Computed values

Within PET-OMAD-S (machine-learned potential), CuRh2N2Cl2 (R3m) is found to have a softest optical mode frequency at q = 0 (negative if unstable) of 82.66 cm⁻¹.

Within PET-OMat-S (machine-learned potential), KSnAsCl2 (P-6m2) is found to have a softest optical mode frequency at q = 0 (negative if unstable) of -167.4 cm⁻¹.

L10 PtZn (P4/mmm) (+2% biaxial strain in the (001) plane, other dimensions held) was studied in PET-OMat-S (machine-learned potential), where its softest optical mode frequency at q = 0 (negative if unstable) equals 137.1 cm⁻¹.

Within DFT-LDA, silver aluminium telluride (AgAlTe2) (I-42d) (+3% uniaxial strain along [100]) is found to have a softest optical mode frequency at q = 0 (negative if unstable) of 33.88 cm⁻¹.

caesium lithium tungstate (CsLiWO4) (F-43m) was studied in PBE+U, where its softest optical mode frequency at q = 0 (negative if unstable) equals -70.55 cm⁻¹.

PtNiGeSi (Pm) was studied in PET-OMat-S (machine-learned potential), where its softest optical mode frequency at q = 0 (negative if unstable) equals 83.80 cm⁻¹.

Within PBEsol+D3, CaSe2 (I4/mmm) (+3% uniaxial strain along [001], other dimensions held) is found to have a softest optical mode frequency at q = 0 (negative if unstable) of 25.71 cm⁻¹.

LiMgAs (F-43m) (+1.5% uniaxial strain along [001], other dimensions held) was studied in DFT (PBE), where its softest optical mode frequency at q = 0 (negative if unstable) equals 234.0 cm⁻¹, its average high-frequency dielectric constant equals 8.011 and its mean long-wavelength refractive index equals 2.830.

NiAs-type chromium antimonide (at 15 GPa) was studied in MACE-MPA-0 (machine-learned potential), where its softest optical mode frequency at q = 0 (negative if unstable) equals 162.9 cm⁻¹.

Within PET-MAD-S 1.6 (machine-learned potential), MgAgCu (Imma) is found to have a softest optical mode frequency at q = 0 (negative if unstable) of 23.18 cm⁻¹.

ordered Ge0.125Si0.875 (Pmm2) was studied in GFN1-xTB (tight binding), where its softest optical mode frequency at q = 0 (negative if unstable) equals 92.84 cm⁻¹.

Within DFT (PBEsol), ThNi2 (Fd-3m) is found to have a softest optical mode frequency at q = 0 (negative if unstable) of 93.25 cm⁻¹.

fluorite-type platinum dialuminide (Fm-3m) was studied in DFT (PBEsol), where its softest optical mode frequency at q = 0 (negative if unstable) equals 238.7 cm⁻¹.

Within DFT (PBEsol), ordered Ga0.2Al0.8P (R3m) is found to have a softest optical mode frequency at q = 0 (negative if unstable) of 65.15 cm⁻¹.

Within PET-OMAD-S+D3(BJ) (machine-learned potential), ScGaSb2 (P3m1) is found to have a softest optical mode frequency at q = 0 (negative if unstable) of -25.30 cm⁻¹.

HfSi7C8 (P3m1) (on the lattice of GeSi7C8) was studied in DFT-LDA, where its softest optical mode frequency at q = 0 (negative if unstable) equals -52.69 cm⁻¹, its average high-frequency dielectric constant equals 8.673 and its mean long-wavelength refractive index equals 2.945.